{"compound": "Cu2O (red copper oxide)", "space_group": "#224", "system": "point defect Sb_Cu, 1 out of 16", "method": "HSEsol", "remark": "doubtful: the moment doesn't fit the electron count, so bands are partly filled on this k-mesh", "theoretical widest gap in the density of states around EF [eV]": 0.224, "theoretical E_gap (HOMO-LUMO) [eV]": 0.000, "net magnetic moment of the simulation cell (spin only) [Bohr magnetons]": 1.5, "largest local spin magnetic moment μ_spin [Bohr magnetons]": 0.518, "experiment": "undoped Cu2O (cuprite, Pn-3m): band gap 2.0 eV"}
{"compound": "MgK2C2O6", "space_group": "#166", "system": "point defect Na_Mg, 1 out of 4", "method": "HSE", "theoretical widest gap in the density of states around EF [eV]": 6.115, "theoretical E_gap (HOMO-LUMO) [eV]": 0.000, "net magnetic moment of the simulation cell (spin only) [Bohr magnetons]": 1, "largest local spin magnetic moment μ_spin [Bohr magnetons]": 0.036}